First-principles data

monoclinic HfO2 [P21/c, monoclinic], (F_i + Ti_Hf) complex; HSE06 (remark: the host may rearrange around Ti_Hf–F_i(0); Ti_Hf–F_i can rearrange into a lower defect; the host may rearrange around F_i(0); F_i can rearrange into a lower defect); pairing energy (> 0 is attractive) for Ti_Hf (q = 0) + F_i (q = 0) -> (Ti_Hf–F_i) (q = 0) 0.23 eV